First-principles data

At the DD-PBE0 level, Li3POSe3 [Cm] shows a calculated smallest direct gap of 4.103 eV.
At the HSE06 level, 4H-silicon carbide [P63mc] (-2.4% (0001) biaxial strain) shows a calculated smallest direct gap of 4.358 eV. As measured, unstrained SiC (cubic, F-43m) has a smallest direct gap of 6.0 eV (300 K).